{"compound": "amorphous In-Ga-Zn-O (In:Ga:Zn = 3:1:1)", "system": "O atom (bonded to 2 Ga and 1 Zn; 3.25 Å from the defect) at interstitial H (charge -1; as a hydroxyl; nearest metals In at 2.6 Å, In at 2.6 Å, In at 3.2 Å, Ga at 3.3 Å and Zn at 3.7 Å)", "method": "r²SCAN", "remark": "not checked against measurements; a learned potential made the glass; metals trap two of the electrons, and in HSE06 such forms are almost never as stable as charge +1; without the cell's charged background, about 0.2 eV higher per unit of positive charge; with the core hole its sign may differ", "initial-state O 1s binding energy relative to the average for oxygen in the defect-free film [eV]": -0.03, "O 1s BE shift (initial state only, same atom, defective minus pristine) [eV]": -0.32}
{"compound": "amorphous In-Ga-Zn oxide (In:Ga:Zn = 2:2:1)", "system": "O atom (bonded to 2 In and 1 Ga; 3.63 Å from the defect) at interstitial H (charge -1; as a hydroxyl; nearest metals In at 2.6 Å, Ga at 2.7 Å, In at 2.8 Å, In at 2.9 Å and In at 2.9 Å)", "method": "r²SCAN", "remark": "not checked against measurements; a learned potential made the glass; the structure isn't a minimum in HSE06; metals trap two of the electrons, and in HSE06 such forms are almost never as stable as charge +1; includes a lasting rearrangement of the glass; without the cell's charged background, about 0.2 eV higher per unit of positive charge; with the core hole its sign may differ", "initial-state O 1s binding energy relative to the average for oxygen in the defect-free film [eV]": -0.01, "O 1s BE shift (initial state only, same atom, defective minus pristine) [eV]": -0.01}